Task: estimate the DFT (r2SCAN) result for Cs2BaSiO4 (space group P213).
Answer: density 5.16 g/cm³, ΔE vs. competing phases 39 meV/atom and E_coh per atom 5.03 eV per atom

Q: What does r2SCAN+rVV10 give for the (211) tetragonal NdGaCl4 surface (space group I41/amd, no. 141)?
A: The E_surf is 0.2 J/m^2.

Q: What does r2SCAN+rVV10 give for trigonal NiGa2S4 (nickel thiogallate) (space group P-3m1, no. 164)?
A: The ΔEf is -0.7 eV per atom.

Q: What does DFT (r2SCAN) give for orthorhombic NiRh3 (space group Cmcm, no. 63)?
A: The atomic volume is 13 Å^3/atom.

Task: estimate the DFT (r2SCAN) result for the (001) orthorhombic Cs4Zn3F10 surface (space group Cmce, no. 64).
Answer: E_surf 0.3 J/m^2

Task: estimate the r2SCAN+rVV10 result for trigonal ordered Rb0.5Li0.5MgI3 (space group P-31m, no. 162).
Answer: compression modulus 14 GPa

Q: What does r2SCAN+rVV10 give for the (110) tetragonal LiCuGaAlS4 surface (space group I-4, no. 82)?
A: The E_surf is 0.8 J/m^2.

Task: estimate the r2SCAN+rVV10 result for tetragonal ordered AlSb0.5As0.5 (space group P-4m2, no. 115).
Answer: density 4.03 g/cm³, ΔE vs. competing phases 32 meV/atom and E_coh per atom 3.73 eV per atom